DFT results

Formula	Space group	Case	Functional	Remark	Result
m-phase HfO2(001) film between TiN(111) contacts	-	Ti atom (bonded to 3 N at 2.00 to 2.14 Å and 3 O at 2.03 to 2.17 Å; bonded to the added O; in the electrode's outer plane) at interstitial O (0.9 Å outside the electrode's outer plane) in a stack	LAK ΔSCF on r²SCAN geometries	atoms' shifts narrowly missed their lab check; one small model of the interface	core-level Ti 2p binding-energy shift (relative to the same atom without the defect) 0.30 eV
the reaction SiF2CH3* → SiFCH3* + F* on Si-terminated Mo5Si3(110)	-	-	harmonic transition-state theory on rev-vdW-DF2	this method missed its lab check on barriers	log10 of the forward rate constant in s⁻¹ (200 °C) 7.7; log10 of the forward rate constant in s⁻¹ (300 °C) 8.6; log10 of the forward rate constant in s⁻¹ (400 °C) 9.2; log10 of the backward rate constant in s⁻¹ (300 °C, per site at unit coverages) 9.1
PdSi	Pnma	free-standing 0.52 nm thick (010) film, 3 atomic layers, 300 K, current along [001]	RPBE on rescaled r²SCAN geometries	not checked against measurements	ballistic conductance per width (Fermi level shifted by -0.2 eV) 2.64 G₀/nm; ballistic conductance per width (Fermi level shifted by -0.1 eV) 2.87 G₀/nm; ballistic conductance per width (Fermi level shifted by +0.1 eV) 3.80 G₀/nm; ballistic conductance per width (Fermi level shifted by +0.2 eV) 3.36 G₀/nm
the reaction Ru(acac)2* → Ru(CH3C(O)CHC(CH2)O)(acac)* + H* on Al/Ru-terminated RuAl(110)	-	acac: acetylacetonate	RPBE//rev-vdW-DF2	-	activation barrier from the adsorbed reactant 0.25 eV
gaseous Ni(iPr-amd)	-	name: (N,N'-diisopropylacetamidinato)nickel	ωB97M-V//ωB97X-D3(BJ)	spin-contaminated; lacks the spin-orbit correction	Ni 4s share of the extra electron's orbital in the rearranged anion 62 %; Ni 3d share of the extra electron's orbital in the rearranged anion 13 %; N 2p share of the extra electron's orbital in the rearranged anion 5 %; share of the extra electron's orbital in the rearranged anion that lies outside the free atoms' occupied shells 16 %; root-mean-square radius of the extra electron's orbital in the rearranged anion 2.1 Å
wurtzite Ga0.67Sc0.33N(0001) thin-film capacitor with its top and bottom Au(111) electrodes shorted together	-	8-cation-layer monodomain film, minority cations ordered in zigzag chains, sharp interfaces, fcc Au electrodes strained to the film lattice, layer index increasing in the direction of the polarization	r²SCAN+rVV10	not checked against measurements	mean cation Bader charge in cation plane 7 1.70 e; mean cation Bader charge in cation plane 8 1.59 e
O_i point defect near the interface of a-Al2O3 on a-In3GaZn2O8	-	2.8 Å into the amorphous In3GaZn2O8 from interface 1, bonded to 1 In + 1 O + 1 Zn at charge +2, bonded to 1 Al + 2 In + 1 Zn at charge -2, Fermi level at the VBM of amorphous In3GaZn2O8, against O2 molecules	r²SCAN	one site in one model; not converged with the cell's size; not checked against measurements	formation energy (charge 0) 0.72 eV
GeSe2 in non-crystalline form	-	reaction Se-Se + H2 → Se-H + H-Se of one molecule with one Se-Se bond, at one 2.31 Å bond picked for a low transition state and for a low product, with the attacked Se bonded to 1 Se and 1 Ge, and the leaving Se to 1 Se and 1 Ge at an angle of 100° to the bond	transition-state theory on r²SCAN+rVV10	not checked against measurements; a learned potential made the glass; other bonds change too; may be several orders of magnitude too high; the highest of 2 saddles; a higher saddle may lie on the way; no tunnelling or back reaction	log10 of the rate constant in s⁻¹ (once the molecule is beside the bond, 25 °C) -6.0; log10 of the rate per bond in s⁻¹ (in equilibrium with the gas at 1 bar, 25 °C) -8.4
the aqueous cleavage of the Ge-O bond of Ge(GeH3)(OH)2-OGeH3 (a cluster model of germanium's native oxide) by OH⁻	-	3 further explicit waters, etchant at 1 mol/L, associative path	ωB97M-V/C-PCM//B3LYP-D4	this method missed its lab check	Gibbs energy of the reactant complex relative to the separated reactants (25 °C) 0.8 kJ/mol; Gibbs energy of the first transition state relative to the separated reactants (Ge-O forms, 25 °C) 17.1 kJ/mol; Gibbs energy of the intermediate relative to the separated reactants (adduct, 25 °C) 5.3 kJ/mol; Gibbs energy of the second transition state relative to the separated reactants (Ge-O breaks, 25 °C) 18.0 kJ/mol; Gibbs energy of the product complex relative to the separated reactants (25 °C) 3.6 kJ/mol
acetic acid adsorbed on hydroxylated MgO(111), with 13.1 bridging OH per nm²	-	coverage 1.09 per nm², intact	r²SCAN+rVV10	not checked against measurements	adsorption energy (negative if bound) -0.89 eV
reaction Ir(hfac)(CO)2* → Ir(CO)2* + hfac* on Ir(111) precovered with 5.0 O per nm²	-	1.61 nm² cell, hfac: hexafluoroacetylacetonate	harmonic transition-state theory on optB88-vdW//rev-vdW-DF2	the same calculation in rev-vdW-DF2 missed its lab check on clean surfaces' barriers; the barrier may be far too high, as the path may not begin at the reactant's lowest pose; DFT didn't follow the whole path; may be too fast, as any rise to the separated fragments isn't counted	log10 of the forward rate constant in s⁻¹ (200 °C) -3.2; log10 of the forward rate constant in s⁻¹ (300 °C) -0.5; log10 of the forward rate constant in s⁻¹ (400 °C) 1.5; log10 of the reaction probability per collision from the gas (300 °C, if the layer doesn't block it) 0.0
GeSe in non-crystalline form	-	one H2O molecule, min.-energy site, 1 cell, d(center–nearest atom) = 2.92 Å in pristine glass, min. contact d(H···Se) = 2.56 Å	rev-vdW-DF2 on r²SCAN+rVV10 geometries	not checked against measurements; a learned potential made the glass	solution energy (from the free gas, negative if bound) -0.46 eV
a 6-atom Au cluster on TiN(111), with a full layer of F in the places of the next N	-	lowest form found, unreacted with the surface	RPBE	the same calculation in r2SCAN+rVV10 missed its lab check; the intact adatom is only metastable; a larger cell may hold a lower, longer shape; an idealized termination	binding energy per atom against isolated adatoms (positive if bound) 1.61 eV
amorphous Ga-Zn oxide (Ga:Zn = 1:5)	-	O atom (bonded to 4 Zn; 3.95 Å from the defect) at an O vacancy holding one H (charge -1; as H on metal; the missing O was bonded to 1 Ga and 3 Zn; nearest metals Ga at 1.6 Å, Zn at 1.7 Å, Zn at 2.1 Å, Zn at 2.2 Å and Zn at 3.0 Å)	r²SCAN	such values missed their lab check; a learned potential made the glass; it may ionize in a larger cell; metals trap two of the electrons, and in HSE06 such forms are almost never as stable as charge +1	quadrupole coupling C_Q of ¹⁷O 2.50 MHz; field-gradient asymmetry η 0.71
amorphous GaZnO_x (Ga/Zn = 1/2)	-	O atom (bonded to 1 Ga and 3 Zn; 2.99 Å from the defect) at an O vacancy holding one H (charge +1; as H on metal; the missing O was bonded to 1 Ga and 3 Zn; nearest metals Ga at 1.7 Å, Zn at 2.2 Å, Zn at 2.3 Å, Zn at 2.6 Å and Zn at 3.4 Å)	HSE06 on r²SCAN geometries	such values missed their lab check; a learned potential made the glass	quadrupole coupling C_Q of ¹⁷O -4.00 MHz
amorphous Al2O3 film on amorphous SiO2	-	O atom (bonded to 3 Al at 1.71 to 1.87 Å; 1.8 Å from the defect's centre; 1.5 Å into the amorphous Al2O3 from the interface) at an O vacancy with added 2 H (charge 0; 2.2 Å into the amorphous Al2O3 from the interface) in a stack	HSE06 ΔSCF	atoms' shifts narrowly missed their lab check; one small model of the interface	core-level O 1s binding-energy shift (relative to the same atom without the defect) 0.22 eV
Sn(NMe2)4 adsorbed on bare GaAs(110)	-	molecular adsorption, coverage 0.74 nm⁻²	RPBE-D3//r²SCAN+rVV10	the same calculation in r2SCAN+rVV10 missed its lab check; partly dissociated, with a bond stretched by over 18%	adsorption energy (negative if bound) -1.66 eV
reaction Ti(CH3)Cl3* → Ti(CH2)Cl3* + H* on Al-terminated γ-TiAl(110) precovered with 17.5 Al per nm²	-	simulation cell of 1.37 nm² in the surface plane	RPBE//rev-vdW-DF2	DFT didn't follow the whole path	energy of the transition state relative to the gas-phase reactant 1.09 eV; energy of the transition state less that on the clean surface, both relative to the gas 0.76 eV
protolytic equilibrium [FeCl2(H2O)4] ⇌ H⁺ + [FeCl2(OH)(H2O)2]⁻ + H2O in aqueous medium	-	-	r²SCAN-D4/SMD//B3LYP-D4 with 12 explicit outer waters	the same calculation in ωB97M-V/SMD missed its lab check; the method's mean absolute error on like measurements is 2.6 log units	pKa at 25 °C 7.5
bond-breaking step AlH(CH3)2* → AlH(CH3)* + CH3* on Al/Ni-terminated NiAl(110) with a pre-adsorbed iPr-dad layer of 1.2 nm⁻²	-	1.64 nm² cell, iPr-dad: 1,4-diisopropyl-1,4-diazabutadiene	harmonic transition-state theory on RPBE//rev-vdW-DF2	-	log10 of the forward rate constant in s⁻¹ (200 °C) 3.0; log10 of the forward rate constant in s⁻¹ (300 °C) 4.6; log10 of the forward rate constant in s⁻¹ (400 °C) 5.7; log10 of the backward rate constant in s⁻¹ (300 °C, per site at unit coverages) 10.8; log10 of the reaction probability per collision from the gas (300 °C, if the layer doesn't block it) -6.6
amorphous In-Zn oxide (In:Zn = 2:1)	-	O atom (neighbours In at 2.14 Å (which has 5 O), In at 2.19 Å (5 O), In at 2.24 Å (6 O), In at 2.28 Å (6 O)), defect-free, quenched sample 1, 1 eV broadening, energy scale calibrated to ZnO's measured peak	r²SCAN with a full core hole	such values missed their lab check; a learned potential made the glass	onset of the O K-edge absorption (where the cross-section reaches 0.25 Mb) 531.66 eV; centroid of the O K-edge absorption (over 528 to 548 eV) 538.07 eV; peak energy of the O K-edge absorption (1st of 3 peaks) 534.1 eV; peak energy of the O K-edge absorption (2nd of 3 peaks) 536.9 eV; peak energy of the O K-edge absorption (3rd of 3 peaks) 542.5 eV
Ge(111) surface with every top-layer Ge atom singly H-terminated	-	reaction Ge-H* + SiH3(NiPr2) → Ge-SiH3* + HNiPr2 (ligand exchange on a hydrogen-ended surface), 1.25 nm² slab cell	ωB97M-V//r²SCAN+rVV10	not checked against measurements	adsorption energy before reaction (negative if bound) -0.54 eV; reaction energy (from the separated reactants to the separated products) -0.11 eV; reaction energy (from the separated reactants to the adsorbed products, before desorption) -0.31 eV; desorption energy of the gaseous product 0.20 eV
Br-exchanged β-Si3N4(0001) (initially 6.0 OH and 6.0 NH per nm², 0.7 OH per nm² replaced by Br)	-	lateral cell area of 1.50 nm²	r²SCAN+rVV10	from a provisional projection; the starting surface has a lower form	mean Br-Si ICOHP (added Br bonded to 1 Si) -6.46 eV; mean Br-Si bond order ICOBI (added Br bonded to 1 Si) 0.84
Cl-doped amorphous In-Ga-O (one Cl_O, In:Ga = 2:1)	-	O site, d(O–In) = 2.08, 2.14, 2.15, 2.40 Å in the pristine structure	HISS	a learned potential made the glass; not checked against measurements; one site in one model	Fermi level, counted upwards from the conduction band minimum, at which the ion takes two electrons and parts into a neutral O vacancy and a distant ion (charge +1) 0.19 eV